Relaxed structures from a DFT study of C on N's site next to a vacancy of N in AlN (P63mc)

They can include metastable forms, forms that only their symmetry keeps from distorting, and reference structures, such as a clean host or a free molecule. Many lattices were held, and may come from another functional. Learned potentials proposed many of the starting structures, and made any amorphous part.

A supercell with the defect (36 Al, 1 C and 34 N atoms, charge +2), relaxed in r2SCAN:
71
Lattice="-7.7678 -2.6908 -4.9789 7.7678 2.6908 -4.9789 4.6607 -8.0725 4.9789" pbc="T T T"
N -1.553 -0.904 -8.054
N 1.518 -0.889 -8.051
Al -0.008 -1.806 -7.445
Al -3.106 -1.45 -7.302
Al 4.673 -0.902 -5.69
N 1.582 -4.477 -5.573
N 4.665 -4.479 -5.571
N 0.023 -1.761 -5.56
N 3.092 -1.806 -5.586
N 4.662 0.92 -5.588
C -1.595 -4.456 -5.539
N -3.142 -1.763 -5.508
Al 1.546 -6.277 -4.994
Al 4.647 -6.268 -4.98
Al 0.032 -3.554 -4.982
Al 3.125 -3.589 -4.988
Al -1.522 -0.885 -4.96
Al 1.57 -0.882 -4.982
Al 6.207 1.797 -4.985
Al -3.145 -3.568 -4.929
N -4.645 -6.291 -3.088
N -1.553 -6.312 -3.088
N 1.557 -6.299 -3.09
N 4.668 -6.269 -3.085
N 7.741 -6.275 -3.081
N 0.049 -3.569 -3.074
N 3.127 -3.59 -3.078
N 6.23 -3.607 -3.122
N -1.551 -0.877 -3.083
N 1.56 -0.89 -3.073
N 7.807 -0.891 -3.119
N -3.133 -3.571 -2.912
Al -1.484 -4.521 -2.605
Al -3.1 -7.188 -2.485
Al -0.012 -7.154 -2.495
Al 6.2 -7.173 -2.471
Al 3.134 -7.138 -2.491
Al -4.748 -4.526 -2.53
Al 1.555 -4.53 -2.493
Al 4.684 -4.488 -2.48
Al 7.784 -4.508 -2.485
Al -0.038 -1.787 -2.485
Al 9.365 -1.807 -2.489
Al -3.119 -1.7 -2.53
Al 6.515 -1.96 -2.381
Al 2.804 -1.975 -2.325
N -1.517 -4.498 -0.65
N -1.57 -9.859 -0.585
N 0.004 -7.173 -0.606
N 3.103 -7.187 -0.6
N 6.223 -7.176 -0.578
N 1.566 -4.489 -0.604
N 4.648 -4.523 -0.598
N 7.773 -4.508 -0.594
N 10.872 -4.487 -0.583
N -0.016 -1.788 -0.596
N 3.058 -1.784 -0.529
Al -0.057 -8.937 0.025
Al -1.55 -6.276 -0.034
Al 1.557 -6.284 -0.004
Al 4.658 -6.296 0.003
Al 7.767 -6.286 -0.006
Al 0.013 -3.586 -0.034
Al 3.123 -3.629 0.015
Al 6.195 -3.628 -0.01
Al 1.494 -0.865 0.031
N 1.553 -6.283 1.899
N 4.664 -6.285 1.902
N 7.768 -6.295 1.902
Al 3.113 -7.159 2.502
Al 6.202 -7.169 2.509

A supercell with the defect (36 Al, 1 C and 34 N atoms, charge +2), relaxed in HSE06:
71
Lattice="-7.7678 -2.6908 -4.9789 7.7678 2.6908 -4.9789 4.6607 -8.0725 4.9789" pbc="T T T"
N -1.554 -0.905 -8.054
N 1.517 -0.889 -8.05
Al -0.008 -1.808 -7.444
Al -3.106 -1.435 -7.297
Al 4.674 -0.902 -5.688
N 1.581 -4.478 -5.574
N 4.666 -4.479 -5.57
N 0.023 -1.762 -5.56
N 3.093 -1.806 -5.585
N 4.662 0.919 -5.587
C -1.598 -4.454 -5.543
N -3.143 -1.763 -5.508
Al 1.545 -6.277 -4.996
Al 4.647 -6.267 -4.981
Al 0.031 -3.555 -4.982
Al 3.125 -3.59 -4.989
Al -1.522 -0.885 -4.96
Al 1.569 -0.883 -4.983
Al 6.207 1.798 -4.986
Al -3.146 -3.568 -4.929
N -4.644 -6.291 -3.087
N -1.554 -6.311 -3.087
N 1.557 -6.301 -3.091
N 4.669 -6.268 -3.085
N 7.741 -6.276 -3.08
N 0.051 -3.568 -3.072
N 3.127 -3.59 -3.078
N 6.231 -3.607 -3.124
N -1.552 -0.876 -3.082
N 1.56 -0.89 -3.073
N 7.808 -0.892 -3.121
N -3.133 -3.571 -2.913
Al -1.484 -4.52 -2.607
Al -3.099 -7.188 -2.485
Al -0.014 -7.153 -2.497
Al 6.2 -7.173 -2.471
Al 3.136 -7.137 -2.493
Al -4.748 -4.526 -2.531
Al 1.556 -4.533 -2.494
Al 4.686 -4.487 -2.48
Al 7.784 -4.509 -2.486
Al -0.041 -1.787 -2.486
Al 9.367 -1.807 -2.49
Al -3.119 -1.7 -2.53
Al 6.524 -1.964 -2.38
Al 2.792 -1.982 -2.32
N -1.57 -9.859 -0.585
N 0.005 -7.174 -0.607
N 3.103 -7.188 -0.601
N 6.223 -7.177 -0.577
N -1.517 -4.497 -0.65
N 1.568 -4.489 -0.605
N 4.649 -4.523 -0.598
N 7.772 -4.508 -0.595
N 10.871 -4.486 -0.582
N -0.016 -1.787 -0.596
N 3.056 -1.784 -0.529
Al -0.058 -8.937 0.025
Al -1.549 -6.277 -0.037
Al 1.558 -6.285 -0.005
Al 4.658 -6.296 0.003
Al 7.767 -6.285 -0.007
Al 0.015 -3.587 -0.037
Al 3.124 -3.629 0.016
Al 6.196 -3.626 -0.01
Al 1.493 -0.865 0.033
N 1.553 -6.283 1.899
N 4.664 -6.285 1.902
N 7.768 -6.295 1.902
Al 3.112 -7.158 2.501
Al 6.201 -7.169 2.509

A supercell with the defect (36 Al, 1 C and 34 N atoms, charge +2), relaxed in PBEsol:
71
Lattice="-7.7678 -2.6908 -4.9789 7.7678 2.6908 -4.9789 4.6607 -8.0725 4.9789" pbc="T T T"
N -1.553 -0.909 -8.056
N 1.518 -0.888 -8.049
Al -0.007 -1.807 -7.446
Al -3.105 -1.474 -7.305
Al 4.675 -0.902 -5.669
N 1.58 -4.477 -5.574
N 4.666 -4.48 -5.572
N 0.023 -1.76 -5.56
N 3.091 -1.807 -5.58
N 4.662 0.922 -5.583
C -1.6 -4.453 -5.536
N -3.143 -1.766 -5.501
Al 1.545 -6.276 -4.996
Al 4.647 -6.268 -4.982
Al 0.033 -3.553 -4.985
Al 3.125 -3.591 -4.988
Al -1.525 -0.887 -4.961
Al 1.57 -0.881 -4.981
Al 6.208 1.799 -4.985
Al -3.15 -3.566 -4.913
N -4.645 -6.291 -3.087
N -1.553 -6.312 -3.09
N 1.558 -6.299 -3.092
N 4.667 -6.271 -3.086
N 7.74 -6.274 -3.079
N 0.05 -3.569 -3.075
N 3.13 -3.59 -3.08
N 6.227 -3.607 -3.125
N -1.549 -0.876 -3.081
N 1.564 -0.888 -3.074
N 7.806 -0.889 -3.122
N -3.133 -3.571 -2.91
Al -1.485 -4.52 -2.607
Al -3.1 -7.188 -2.486
Al -0.008 -7.157 -2.497
Al 6.199 -7.172 -2.471
Al 3.131 -7.143 -2.493
Al -4.747 -4.525 -2.528
Al 1.559 -4.528 -2.494
Al 4.684 -4.49 -2.482
Al 7.781 -4.504 -2.486
Al -0.033 -1.787 -2.486
Al 9.361 -1.807 -2.491
Al -3.118 -1.7 -2.528
Al 6.5 -1.951 -2.389
Al 2.825 -1.965 -2.328
N -1.57 -9.859 -0.585
N 0.005 -7.173 -0.608
N 3.102 -7.189 -0.601
N 6.222 -7.175 -0.577
N -1.513 -4.499 -0.649
N 1.569 -4.489 -0.605
N 4.647 -4.524 -0.599
N 7.771 -4.506 -0.594
N 10.87 -4.486 -0.583
N -0.015 -1.787 -0.596
N 3.059 -1.782 -0.523
Al -0.058 -8.936 0.024
Al -1.549 -6.278 -0.038
Al 1.558 -6.284 -0.006
Al 4.656 -6.298 0.002
Al 7.766 -6.284 -0.006
Al 0.017 -3.585 -0.038
Al 3.123 -3.627 0.013
Al 6.194 -3.63 -0.014
Al 1.494 -0.864 0.031
N 1.552 -6.283 1.898
N 4.663 -6.285 1.901
N 7.767 -6.298 1.901
Al 3.111 -7.159 2.501
Al 6.2 -7.168 2.509

A supercell with the defect (36 Al, 1 C and 34 N atoms, charge +2), relaxed in RPBE:
71
Lattice="-7.7678 -2.6908 -4.9789 7.7678 2.6908 -4.9789 4.6607 -8.0725 4.9789" pbc="T T T"
N -1.553 -0.914 -8.056
N 1.519 -0.888 -8.049
Al -0.006 -1.807 -7.445
Al -3.104 -1.49 -7.31
Al 4.676 -0.902 -5.652
N 1.579 -4.476 -5.574
N 4.665 -4.481 -5.573
N 0.023 -1.76 -5.559
N 3.093 -1.806 -5.573
N 4.662 0.92 -5.576
C -1.603 -4.451 -5.543
N -3.143 -1.769 -5.504
Al 1.544 -6.275 -4.996
Al 4.646 -6.269 -4.982
Al 0.029 -3.554 -4.988
Al 3.125 -3.591 -4.988
Al -1.526 -0.887 -4.962
Al 1.57 -0.88 -4.981
Al 6.21 1.798 -4.986
Al -3.148 -3.567 -4.915
N -4.647 -6.29 -3.086
N -1.552 -6.311 -3.09
N 1.558 -6.297 -3.092
N 4.666 -6.273 -3.086
N 7.741 -6.273 -3.078
N 0.048 -3.57 -3.077
N 3.134 -3.587 -3.081
N 6.223 -3.605 -3.125
N -1.548 -0.878 -3.08
N 1.57 -0.886 -3.074
N 7.801 -0.888 -3.122
N -3.132 -3.571 -2.915
Al -1.487 -4.519 -2.602
Al -3.101 -7.188 -2.488
Al -0.006 -7.159 -2.498
Al 6.2 -7.172 -2.472
Al 3.129 -7.146 -2.493
Al -4.744 -4.523 -2.525
Al 1.56 -4.525 -2.495
Al 4.683 -4.491 -2.481
Al 7.78 -4.501 -2.486
Al -0.029 -1.787 -2.488
Al 9.357 -1.806 -2.491
Al -3.117 -1.702 -2.525
Al 6.487 -1.945 -2.396
Al 2.84 -1.958 -2.333
N -1.569 -9.858 -0.584
N 0.005 -7.173 -0.608
N 3.102 -7.189 -0.601
N 6.222 -7.175 -0.578
N -1.514 -4.498 -0.64
N 1.568 -4.488 -0.605
N 4.646 -4.523 -0.599
N 7.77 -4.505 -0.593
N 10.87 -4.487 -0.583
N -0.013 -1.787 -0.597
N 3.063 -1.781 -0.526
Al -0.056 -8.937 0.023
Al -1.55 -6.28 -0.038
Al 1.557 -6.283 -0.007
Al 4.656 -6.298 0.001
Al 7.765 -6.284 -0.006
Al 0.017 -3.584 -0.037
Al 3.122 -3.625 0.013
Al 6.193 -3.626 -0.017
Al 1.496 -0.865 0.03
N 1.551 -6.282 1.897
N 4.664 -6.285 1.9
N 7.769 -6.303 1.9
Al 3.111 -7.159 2.5
Al 6.201 -7.168 2.509
